Q: What does DFT (PBEsol) give for RuAsP (Pmn21) (under biaxial strain of +2% in the (001) plane)?
A: The energy relative to the unstrained cell is 15.35 meV/atom and the mean in-plane stress, positive in tension is 7.732 GPa.

Q: What does DFT (PBEsol) give for the sodium gallium arsenide NaGaAs (C2/m) (shear strain of +3.38% between the [001] and [010] directions)?
A: The energy relative to the unstrained cell is 0.929 meV/atom and the shear stress is 0.382 GPa.

Q: What does DFT (PBEsol) give for Na2LiAg3C6 (R32) (+2.25% uniaxial strain along [11-20], other dimensions held)?
A: The energy relative to the unstrained cell is 0.727 meV/atom and the uniaxial stress, positive in tension is 0.527 GPa.

Task: estimate the rVV10 result for TeSe2 (C2) (+1.6% uniaxial strain parallel to [010]) (remark: doubtful: it relaxed to a cell whose proportions differ from the given one's by over 8%).
Answer: energy relative to the unstrained cell 0.539 meV/atom and uniaxial stress, positive in tension 0.338 GPa

Task: estimate the MACE-MPA-0 (machine-learned potential) result for D03 Fe3Ge (under biaxial strain of +3% in the (110) plane).
Answer: energy relative to the unstrained cell 20.31 meV/atom and mean in-plane stress, positive in tension 8.442 GPa

Q: What does MACE-MPA-0 (machine-learned potential) give for CdAg2GeSeTe3 (Cm) (-1% uniaxial strain parallel to [100])?
A: The energy relative to the unstrained cell is 0.306 meV/atom and the uniaxial stress, positive in tension is -0.308 GPa.

Q: What does r2SCAN meta-GGA give for Al2GaBN4 (I-42m) ((001) in-plane biaxial strain of -3%, no out-of-plane cell relaxation)?
A: The energy relative to the unstrained cell is 31.30 meV/atom and the mean in-plane stress, positive in tension is -18.63 GPa.

Q: What does Tersoff (force field) give for wurtzite zinc monoxide (P63mc) (under biaxial strain of +1.6% in the (11-20) plane)?
A: The energy relative to the unstrained cell is 4.795 meV/atom and the mean in-plane stress, positive in tension is 4.216 GPa.

Task: estimate the rVV10 result for TiSnPtS6 (R3) (+2.4% biaxial strain in the (0001) plane) (remark: doubtful: the cells may differ in a second way, such as a distortion that only some of them made, so their differences needn't come from the stated change).
Answer: energy relative to the unstrained cell 9.007 meV/atom

Task: estimate the DFT (PBEsol) result for SnZn2SiAs4 (I-42m) (under biaxial strain of -1.6% in the (001) plane).
Answer: energy relative to the unstrained cell 3.835 meV/atom and mean in-plane stress, positive in tension -1.710 GPa

Task: estimate the SCAN result for Mg5SeTe4 (I-4m2) (under biaxial strain of -1% in the (001) plane).
Answer: energy relative to the unstrained cell 0.822 meV/atom and mean in-plane stress, positive in tension -0.407 GPa

Q: What does SevenNet-l3i5+D3(BJ) (machine-learned potential) give for Hg3MgSSe2Te (Cm) ((100) in-plane biaxial strain of +2.4%, no out-of-plane cell relaxation)?
A: The energy relative to the unstrained cell is 10.23 meV/atom and the mean in-plane stress, positive in tension is 2.233 GPa.